DFT results

Calculations on interstitial Cu in ZrO2 (Pca21) with r2SCAN with HSE06 band edges (remark: a lower state may be missing; less sure for a partly filled d or f shell; the carriers may be the host's own; the host's gap may be too narrow) yield an E(3+/2+) - E_VBM of 0.81 eV, an E_CBM - E(3+/2+) of 4.69 eV, an E(2+/+) - E_VBM of 2.02 eV, an E_CBM - E(2+/+) of 3.48 eV, an E(+/-) - E_VBM of 4.40 eV and an E_CBM - E(+/-) of 1.10 eV. With DD-RSH-CAM, we obtain for a barium atom occupying a hafnium lattice site (BaHf) in monoclinic HfO2 (P2_1/c, No. 14) (remark: a charge may not be stable) an E(4+/3+) - E_VBM of 0.07 eV, an E_CBM - E(4+/3+) of 6.71 eV, an E(+/0) - E_VBM of 1.80 eV, an E_CBM - E(+/0) of 4.99 eV, an E(0/-) - E_VBM of 1.88 eV and an E_CBM - E(0/-) of 4.91 eV. With DD-r2SCAN, we obtain for a substitutional platinum impurity (PtSi) in diamond cubic Si (Fd-3m, No. 227) (in its lowest form at each charge) (remark: the spin is unsure) an E(+/0) - E_VBM of 0.37 eV, a ∂(ε(+1/0) − E_VBM)/∂P of -4 meV/GPa and a rate of change with pressure of EC − ET for the (+1/0) level of -13 meV/GPa. As measured, Si (Fd-3m) has a defect level above the valence band of 0.32 eV (for Pt, donor). With HSE06, we obtain for an adatom of H on free-standing monolayer WSe2 (2H) under 2% biaxial tension (remark: the same atoms are lower as another defect; a charge is only barely stable; such values missed their lab check) an E(0/-) - E_VBM of 1.77 eV, an E_CBM - E(0/-) of 0.03 eV and a vacuum-aligned ε(0/-1) of -3.80 eV. With HSE06, we obtain for a complex of a boron atom occupying a silicon lattice site and a boron atom occupying a silicon lattice site (BSi–BSi) in 3C-SiC (in its lowest form at each charge) (remark: the pair may not be bound; not checked against measurements) an E(-/2-) - E_VBM of 1.19 eV, a ∂(ε(-1/-2) − E_VBM)/∂P of -11 meV/GPa and a rate of change with pressure of EC − ET for the (-1/-2) level of 8 meV/GPa. Calculations on an aluminum atom occupying a silicon lattice site (AlSi) in α-Si3N4 (P31c, No. 159) (on the 6c site with 4 N neighbours at a mean 1.73 Å) with r2SCAN with HSE06 band edges + a polaron self-interaction correction (remark: the host's gap may be too narrow; this method missed its lab check) yield an E(0/-) - E_VBM of 1.12 eV and an E_CBM - E(0/-) of 5.02 eV. Calculations on sodium in an interstitial position (Na_i) in tetragonal SnO with HSE06 + a hydrogenic model with r2SCAN's band mass (remark: an unsure finite-size correction; a lower state may be missing; this method missed its lab check) yield an E(+/0) - E_VBM of 0.33 eV and an E_CBM - E(+/0) of 0.01 eV. With DD-RSH-CAM, we obtain for a molybdenum atom occupying an aluminum lattice site (MoAl) in w-AlN (remark: less sure for a partly filled d or f shell) an E(3+/2+) - E_VBM of 1.45 eV, an E_CBM - E(3+/2+) of 4.95 eV, an E(2+/+) - E_VBM of 2.01 eV, an E_CBM - E(2+/+) of 4.39 eV, an E(+/0) - E_VBM of 4.28 eV and an E_CBM - E(+/0) of 2.12 eV. With r2SCAN+rVV10 with spin–orbit coupling, we obtain for an adatom of Al on free-standing monolayer 2H-MoS2 (remark: depends on the cell's size; a carrier spreads over the cell; such values missed their lab check) an E(+/0) - E_VBM of 1.30 eV, an E_CBM - E(+/0) of 0.43 eV and a vacuum-aligned ε(+1/0) of -4.83 eV. With HISS, we obtain for a vacant indium site (VIn) in CuAu-type In0.5Ga0.5As (net spin 1 μB at charge 0 and 2 μB at charge -1) (remark: this method missed its lab check) an E(0/-) - E_VBM of 0.00 eV and an E_CBM - E(0/-) of 0.94 eV. With HSE06, we obtain for a complex of a vacant oxygen site and a nitrogen atom occupying an oxygen lattice site (VO–NO) in InGaZnO4 (P2/m, No. 10) (with its cations ordered, on the O site with 2 Ga + 2 Zn neighbours at a mean 1.99 Å and the O site with 2 Ga + 2 Zn neighbours at a mean 1.99 Å, net spin 1 μB at charge +2 and 0 μB at charge +1, in a metastable form at charge +2) (remark: the pair isn't bound at some charges) an E(2+/+) - E_VBM of 0.56 eV and an E_CBM - E(2+/+) of 2.46 eV. With rev-vdW-DF2, we obtain for an adjacent V_Mo–H_ad pair in a free-standing 2H-MoTe2 monolayer (remark: the same atoms are lower as another defect; such values missed their lab check) an E(-/2-) - E_VBM of 1.36 eV, an E_CBM - E(-/2-) of -0.25 eV and a vacuum-aligned ε(-1/-2) of -3.72 eV. With HSE06, we obtain for a silicon atom occupying a selenium lattice site (SiSe) in zincblende ZnSe (remark: the host's gap may be too narrow) an E(-/2-) - E_VBM of 1.92 eV and an E_CBM - E(-/2-) of 0.50 eV. Calculations on substitutional point defect C_N in an unsupported h-BN monolayer with r2SCAN+rVV10 (remark: such values missed their lab check) yield an E(0/-) - E_VBM of 2.56 eV and a vacuum-aligned ε(0/-1) of -3.49 eV. With HISS, we obtain for a complex of a vacant oxygen site and a sulfur atom occupying an oxygen lattice site (VO–SO) in quartz (SiO2) (P3_221, No. 154) (net spin 1 μB at charge +1 and 0 μB at charge 0, in a metastable form at charge 0) (remark: one charge is never the lowest (negative U); this method missed its lab check) an E(+/0) - E_VBM of 5.70 eV and an E_CBM - E(+/0) of 3.27 eV. Calculations on a freestanding single layer of puckered SnS missing two neighboring sulfur atoms from one plane with r2SCAN+rVV10 with spin–orbit coupling (remark: the same atoms are lower as another defect; one charge is never the lowest in HSE06 (negative U); such values missed their lab check) yield an E(+/0) - E_VBM of 0.50 eV, an E_CBM - E(+/0) of 1.28 eV and a vacuum-aligned ε(+1/0) of -4.46 eV. With rev-vdW-DF2, we obtain for an adatom of Cr on free-standing monolayer 2H-WS2 (remark: such values missed their lab check) an E(+/0) - E_VBM of 1.04 eV, an E_CBM - E(+/0) of 0.82 eV and a vacuum-aligned ε(+1/0) of -4.89 eV. Calculations on a titanium atom occupying a gallium lattice site (TiGa) in wurtzite GaN (P6_3mc, No. 186) (in its lowest form at each charge) with DD-r2SCAN (remark: not checked against measurements) yield an E(+/0) - E_VBM of 3.17 eV, a ∂(ε(+1/0) − E_VBM)/∂P of 11 meV/GPa and a rate of change with pressure of EC − ET for the (+1/0) level of 27 meV/GPa. Calculations on Te on Ge's site in GeSi3 (P-4m2) (an ordered alloy) with DD-RSH-CAM (remark: not converged with the cell's size; a less sure level; may be too deep; this method missed its lab check) yield an E(+/0) - E_VBM of 0.84 eV and an E_CBM - E(+/0) of 0.06 eV. Calculations on N on As's site in free-standing monolayer arsenene (buckled honeycomb) with r2SCAN+rVV10 (remark: depends on the cell's size; such values missed their lab check) yield an E(0/-) - E_VBM of 2.09 eV, an E_CBM - E(0/-) of -0.17 eV and a vacuum-aligned ε(0/-1) of -3.58 eV. With G0W0 from r2SCAN + r2SCAN relaxation energies, we obtain for a bromine atom occupying an oxygen lattice site (BrO) in alpha-Al2O3 (R-3c, No. 167) (remark: an unsure finite-size correction; the carriers may be the host's own; a charge may not be stable; the host's gap may be too narrow; not converged with the cell's size; not checked against measurements) an E(3+/2+) - E_VBM of 0.96 eV. With HSE06, we obtain for a chlorine atom occupying a phosphorus lattice site (ClP) in ordered InAs0.25P0.75 (P-43m, No. 215) (an ordered alloy) an E(2+/0) - E_VBM of 1.07 eV and an E_CBM - E(2+/0) of 0.08 eV. With HSE06, we obtain for F on N's site in Si2ON2 (Cmc21) (remark: the host's gap may be too narrow) an E(2+/0) - E_VBM of 2.65 eV and an E_CBM - E(2+/0) of 3.95 eV. With r2SCAN+rVV10 on r2SCAN geometries, we obtain for interstitial Mg in amorphous MgAl2O4 (mean over cells' lowest sites) (remark: not checked against measurements; a learned potential made the glass; charge or spin leaves the guest in some cells; a charge between them is left out, as it didn't stay on the guest) an E(2+/0) - E_VBM of 3.53 eV.